compound & case & functional & remark & energy of a shear domain wall (Frenkel-Kontorova model) [eV/nm] & energy of a tensile domain wall (Frenkel-Kontorova model) [eV/nm] & width of a tensile domain wall (Frenkel-Kontorova model) [nm] \\
\hline
parallel MoSi2N4 bilayer with the top layer sliding from AbBcBbA BcCaCcB to AbBcBbA CaAbAaC stacking & strain: +2% biaxial, stacking order: bottom → top, anions: uppercase & rev-vdW-DF2 & not checked against measurements & 1.585 & 2.594 & 11.08 \\